{"compound": "amorphous SiO2 film surface with an areal OH density of 4.1/nm²", "system": "bis(cyclopentadienyl)dimethylhafnium adsorbed on a full inhibitor layer of bis(dimethylamino)dimethylsilane (bound by SiMe2(NMe2)2 + H* → SiC4H12N* + C2H7N; 2.1 per nm²), less one molecule per cell,, slab cell with a surface area of 1.45 nm²", "method": "r2SCAN+rVV10", "remark": "not checked against measurements; one patch of a glass that a learned potential made; the reference layer relaxed to a lower form; the slab has a lower form", "adsorption energy of the intact molecule, negative when bound [eV]": -0.82}
{"compound": "cyclo[C(C(CH2)(CH3))CHCHC(CH3)(O)CHCH]_ad + O_ad → cyclo[C(C(CH)(CH3))CHCHC(CH3)(O)CHCH]_ad + OH_ad on the (10-11) surface of Ru", "method": "r2SCAN+rVV10//rev-vdW-DF2", "remark": "the same calculation in rev-vdW-DF2 missed its lab check", "activation energy E_a (reference: reactants adsorbed separately) [eV]": 1.63}
{"compound": "clean Mo(110) surface", "system": "reaction Hf(OiPr)4 → Hf(OiPr)3* + OiPr* (Hf(OiPr)4 = tetraisopropoxohafnium), slab cell with a surface area of 1.54 nm²", "method": "RPBE//r2SCAN+rVV10", "remark": "not checked against measurements", "E(adsorbed products) − E(separated reactants), with the surface annealed [eV]": -0.27}
{"compound": "amorphous indium gallium zinc oxide with an atomic ratio of In:Ga:Zn = 5:1:3", "system": "O atom (bonded to 2 In, 1 Ga and 1 Zn; 3.69 Å from the defect) at interstitial H (charge +1; as a hydroxyl; nearest metals Zn at 2.4 Å, In at 2.7 Å, Ga at 2.8 Å, In at 2.8 Å and Zn at 3.0 Å)", "method": "LAK on r2SCAN geometries", "remark": "such values missed their lab check; a learned potential made the glass", "¹⁷O quadrupolar coupling constant C_Q [MHz]": -1.17}
{"compound": "amorphous indium gallium zinc oxide with an atomic ratio of In:Ga:Zn = 4:1:1", "system": "O atom (bonded to 3 In; 2.26 Å from the defect) at an O vacancy (charge +2; the missing O was bonded to 3 In and 1 Zn; nearest metals In at 2.4 Å, In at 2.4 Å, In at 2.5 Å, Zn at 2.5 Å and Zn at 3.2 Å)", "method": "LAK on r2SCAN geometries", "remark": "such values missed their lab check; a learned potential made the glass", "¹⁷O quadrupolar coupling constant C_Q [MHz]": 4.08}
{"compound": "gas-phase dissociative ionization e⁻ + SiF3(hfac) → SiF2(hfac)⁺ + F + 2 e⁻", "system": "hfac: hexafluoroacetylacetonato", "method": "B2GP-PLYP-D3(BJ)//ωB97X-D3(BJ)", "remark": "not checked against measurements", "0 K thermochemical limit for the reaction [eV]": 12.42}
{"compound": "Si dangling bond with mixed Ge/O/Si backbonding near the interface of a HfO2/SiO2 stack on Si0.75Ge0.25(001) pseudomorphic to Si", "system": "0.6 Å into the Si0.75Ge0.25 from interface 1, the upper (001) face of Si0.75Ge0.25 against SiO2, Fermi level at the VBM of Si0.75Ge0.25, against H2 molecules", "method": "HISS", "remark": "one site in one model; not checked against measurements", "formation energy of the defect in charge state +1 relative to the same site passivated by hydrogen [eV]": 0.99, "formation energy of the defect in charge state 0 relative to the same site passivated by hydrogen [eV]": 1.33, "formation energy of the defect in charge state -1 relative to the same site passivated by hydrogen [eV]": 2.78}
{"compound": "N on O's site in amorphous Ga-Zn oxide (Ga:Zn = 5:1)", "system": "at an O site originally bonded to Ga at 1.90 Å, Ga at 1.92 Å, Zn at 2.01 Å, Zn at 2.12 Å, Fermi level at the conduction band minimum, against ½N2 and ½O2", "method": "DD-PBE0", "remark": "a learned potential made the glass; not checked against measurements, and a related check on crystals missed; one site in one model", "E_f (q = +1) [eV]": 6.85, "E_f (q = -1) [eV]": 2.63}